crystal & symmetry & system & theory & result \\
\hline
Ga2STe2 & Imm2, no. 44 & biaxially strained by -0.75% in the (100) plane & r2SCAN & volume 28.8 Å³/atom \\
In2CuAgSe2Te2 & C2, no. 5 & - & r2SCAN & energy of formation -0.44 eV/atom \\
AgHfSi2 & P4/nmm, no. 129 & - & HISS & theoretical band gap 0.00 eV \\
Ta4Hf5 & P-3m1 & - & r2SCAN & theoretical band gap 0.00 eV \\